First-principles data

Crystal & Space group & Case & Method & Remark & Result \\
\hline
N2H4 adsorbed on Si(100)-(2×1), with one H on each dimer atom & - & coverage 0.85 per nm², intact & r²SCAN+rVV10 & - & E$_{def}$(surface) 0.01 eV; adsorbate deformation energy -0.01 eV; interaction energy of adsorbate and substrate frozen in their adsorbed geometries -0.31 eV; nonlocal dispersion contribution to the adsorption energy -0.16 eV; ΔE$_{ZPE}$ on adsorption 0.03 eV; ω$_{max}$ of the adsorbate (harmonic) 3532 cm^-1 \\
N on O's site in amorphous In-Zn oxide (In:Zn = 1:2) & - & at an O site originally bonded to Zn at 1.93 Å, Zn at 2.07 Å, Zn at 2.07 Å, Zn at 2.15 Å, Zn at 2.16 Å, Fermi level at the conduction band minimum, against ½N2 and ½O2 & DFT-HSE06 & a learned potential made the glass; not checked against measurements, and a related check on crystals missed; one site in one model & formation energy of the defect in the +1 charge state 5.00 eV; formation energy of the defect in the -1 charge state 3.63 eV \\
initial complex of MoO$_2$F$_2$ with AlH(CH$_3$)$_2$ on the gas-phase ligand-exchange pathway to MoH(O)$_2$F + Al(CH$_3$)$_2$F & - & calculated as a singlet & ωB97M-V//ωB97X-D3(BJ) & not checked against measurements & enthalpy at 298 K with respect to the infinitely separated reactants -132.4 kJ mol⁻¹ \\
aqueous cleavage of the In-N bond of [In(OH)3-NH2]⁻ (a cluster model of InN in an alkali) by F⁻ & - & 3 additional explicit water molecules, 1 M etchant, pathway in which the metal first binds the incoming group & ωB97M-V/C-PCM//B3LYP-D4 & this method missed its lab check; the change with temperature is unreliable; continuum solvation is poor at so high a charge; the metal has fewer neighbors than in many solids, so may react far more easily than its film; the metal may hold too few waters; ωB97M-V's barriers on metals are below measured ones & log10 of the Eyring rate constant per bond (s⁻¹) at 80 °C and 1 M etchant 9.6 \\
zirconium nitride (ZrN) & Fm$\bar{3}$m & randomly distributed N vacancies, 12.0 defects per 100 lattice sites, i.e. 24% of the N sublattice, static lattice, directionally averaged & LDA + Kubo-Greenwood on PBEsol geometries & not checked against measurements & residual electrical resistivity 135 μΩ cm; residual electrical resistivity normalized by defect concentration 11 μΩ cm per % of sites \\
SiH$_4$ on hydroxylated α-Al$_2$O$_3$(0001) (5.1 terminal OH, 5.1 bridging OH per nm²) & - & 0.73 intact molecules per nm² & r²SCAN+rVV10 & - & adsorbate charge state from Bader charge analysis (net charge, electron gain negative) 0.01 e; adsorption-induced change in vacuum level, ΔE$_{vac}$ 0.05 eV \\
In impurity at the Σ9 (114)[1$\bar{1}$0] symmetric tilt grain boundary in body-centered cubic Mo & - & one solute per 0.84 nm² of GB, occupying the most loosely packed Mo site & DFT-r2SCAN & this method missed its lab check & segregation energy relative to a substitutional site in bulk Mo (negative = favorable segregation) -1.45 eV \\
vacant O site near the boundary between non-crystalline Al$_2$O$_3$ and non-crystalline In$_3$GaZn$_2$O$_8$ & - & 0.6 Å deep in the a-In$_3$GaZn$_2$O$_8$ layer measured from interface 2, bonded to 1 Al, 1 Ga and 1 In & HISS & one site in one model; not converged with the cell's size; a lower structure may be missing; the same calculation in HSE06 missed its lab check & disproportionation energy U_eff for 2 D^q → D^(q+1) + D^(q−1), q = +1 -0.57 eV \\
Al & Fm$\bar{3}$m & oxygen interstitial ($\mathrm{O_{i}}$), P_H$_2$O = P_H$_2$ = 1 bar, solid solution only, compounds not considered & PBEsol on rescaled r²SCAN geometries & the same calculation in r2SCAN missed its lab check on heats of solution; beyond the dilute limit, so only a formal value & log₁₀ solubility of O (O/host atomic ratio) at 100 °C 11.7; log₁₀ solubility of O (O/host atomic ratio) at 400 °C 5.7; log₁₀ solubility of O (O/host atomic ratio) at 800 °C 3.0 \\
gas-phase dissociation Si(nPr)F3 → SiF3 + nPr & - & - & B2GP-PLYP-D3(BJ)//ωB97X-D3(BJ) & not checked against measurements & dissociation energy at 0 K 4.12 eV \\
H at the (11-24)[1-100] symmetric tilt grain boundary in hcp Ru & - & interstitial, 1.55 solute atoms per nm² & PBEsol + Landauer transport & the same calculation in r2SCAN missed its lab check on pure metals' clean boundaries; may not be converged & increase in resistance-area product over the clean boundary -0.023 fΩ m²; ASR (area-specific resistance) 0.719 fΩ m²; mean probability of electron backscattering at the interface 55.8 %; conductance per area from the Landauer formula 0.7756 ×10¹⁵ S/m² \\
lanthanum- and germanium-doped Pca2_1 Hf$_{0.5}$Zr$_{0.5}$O$_2$ with the two dopants on 12.5% and 6.25% of the cation sites respectively and 3.12% of the O sites vacant for charge compensation & - & mechanically free, single Hf$_{13}$Zr$_{13}$La$_4$Ge$_2$O$_{62}$ SQS, monodomain, long axis as 1, polarization as 3, sign of P taken from the fluorite reference & DFT (LDA) & not checked against measurements; the polar phase is strongly distorted & C11 301 GPa; C22 347 GPa; C33 338 GPa; C23 129 GPa; C13 104 GPa; C12 133 GPa \\